Calculated properties

bcc tungsten was studied in r²SCAN, where its DOS near EF (about ±0.2 eV) equals 0.392 states/eV per atom, its ⟨vF⟩ equals 8.519 10⁵ m/s, its G_Hill equals 160.5 GPa, its E_VRH equals 412.5 GPa, its elastic modulus C11 equals 552.0 GPa and its elastic modulus C12 equals 204.3 GPa. As measured, W (Im-3m) has a shear modulus of 150 GPa (approximate), a Young's modulus of 411 GPa (fiber), a C11 of 501 GPa (bcc, single crystal, 298 K) and a C12 of 198 GPa (bcc).
CoNiGe2Si2 in R-3m (+2.25% shear strain between [1-100] and [0001]) was studied in GGA-PBEsol, where its DOS near EF (about ±0.2 eV) equals 0.207 states/eV per atom, its strain-induced change in total energy equals 1.132 meV per atom and its τ equals 1.212 GPa.
Si2CGe in #156 was studied in PBE+D3(BJ), where its DOS near EF (about ±0.2 eV) equals 0.191 states/eV per atom.
Within revPBE, Li4AuInSn2 in #166 is found to have a DOS near EF (about ±0.2 eV) of 0.312 states/eV per atom.